Formula	Space group	System	Functional	Remark	Result
SrMgAg2In2	P-3m1	(11-20) surface, 9.4 Å film	N12	doubtful: it includes the strain energy of another functional's geometry	surface energy 0.7 J m⁻²
Cu11Ga3	Pm	Si substituting for Ga (site 1 of 2), 1 in 6	r2SCAN meta-GGA	-	DOS within ~0.4 eV of E$_F$ 0.283 states/eV per atom